## ordered Mg0.5Hg0.5Se (P4/mmm, tetragonal)
MS2 results
remark: doubtful: it includes the strain energy of another functional's geometry
energy of mixing ΔE_mix (reference states: MgSe and HgSe, both in space group Fm-3m): 23.89 meV per atom

## ordered Mg0.25Hg0.75Se (Pm-3m, cubic)
MS2 results
remark: doubtful: it includes the strain energy of another functional's geometry
energy of mixing ΔE_mix (reference states: MgSe and HgSe, both in space group Fm-3m): 15.65 meV per atom